* Cd2Sb3I (space group C2/c): r2SCAN+rVV10 average Bader charge of Cd 0.47 e, average Bader charge of Sb -0.13 e, average Bader charge of I -0.54 e
* ZrCuGeAs (space group P4/nmm): r2SCAN imaginary part of the interband dielectric function at 3 eV 16, imaginary part of the interband dielectric function at 5 eV 11
* YIrSn (space group Pnma, no. 62): r2SCAN worst-axis resistivity scaling figure of merit ρ_0 × λ 31.2 ×10⁻¹⁶ Ω m²
* AcRhTeO₆ (space group P312, no. 149): r2SCAN hull distance 0.0 meV/atom, crystal binding energy relative to isolated atoms 5.07 eV atom⁻¹, calculated density 7.11 g/cc, energy of formation including the spin-orbit interaction -1.919 eV atom⁻¹